Crystal; Space group; System; Method; Remark; Result
Pb2Al2KCs; P4mm; using the CsKIn2Pb2 cell parameters; SCAN+rVV10; doubtful; density of states within about 0.2 eV of the Fermi energy 0.325 states/eV per atom
WP2; C2/m; -1.5% biaxial strain in the (100) plane; r²SCAN; -; "density of states within about 0.2 eV of the Fermi energy 0.266 states/eV per atom; strain energy 8.732 meV per atom; avg. in-plane stress (+ = tension) -6.450 GPa"
In2AuIrMg4; P-6m2; -; SG4; -; computed energy band gap 0.00 eV
Zn2Hg2SnTe5; R3m; -; PBEsol; -; computed energy band gap 0.17 eV